First-principles data

According to PET-OMAD-S (machine-learned potential), the (0 1 0) facet of YSc2In2N5 (yttrium scandium indium nitride) in Immm, #71 (7.0 Å film) has a surface energy σ of 0.99 J/m^2.

At the PET-OMat-S (machine-learned potential) level, the (10-10) intermetallic NbCu surface in P63/mmc, #194 (6.9 Å film) shows a surface energy σ of 1.01 J/m^2.